Calculated properties

Formula	Space group	System	Theory	Electron affinity [eV]
Cs₃O₄Ta (100) surface	I4̄2m, #121	6.1 Å thick	hybrid DFT (HSE06)	0.75
CdZn4Te5	I-4	(100) surface, 19.4 Å film	HISS+SOC	3.77
CdCu₂In₂Se₅ (010) surface	Cm, #8	4.1 Å thick	DFT (r2SCAN)	3.88
AlGaSe₄Sr (100) surface	P4/nbm, #125	7.7 Å thick	HISS	3.27